DFT results

gallium nitride, nearest-neighbor Fe_Ga–As_N pair, charge +2, spin 5/2, about Cs symmetry, nucleus: Ga with 4 N at 1.95 to 1.96 Å, 5.81 Å from the atom with the most spin by r²SCAN on HSE06 geometries (remark: a state with opposed spins is lower; not HSE06's ground state; not a gapped ground state in this method; the isotropic part lacks core polarization; in a test radical the isotropic part was over 25% off the all-electron value) => ⁶⁹Ga isotropic hyperfine coupling -4.72 MHz, anisotropic part (A∥ − a_iso)/2 of the ⁶⁹Ga hyperfine interaction 0.20 MHz
beta-gallium oxide, nearest-neighbor Be_Ga–Al_Ga pair, charge +1, spin 1, on the Ga site with 4 O at a mean 1.84 Å and the Ga site with 6 O at a mean 2.00 Å, about C1 symmetry, nucleus: Ga with 6 O at 1.91 to 2.18 Å, 2.18 Å from the atom with the most spin by r²SCAN on HSE06 geometries (remark: the isotropic part lacks core polarization; in a test radical the isotropic part was over 25% off the all-electron value) => ⁶⁹Ga isotropic hyperfine coupling -21.0 MHz, anisotropic part (A∥ − a_iso)/2 of the ⁶⁹Ga hyperfine interaction -0.18 MHz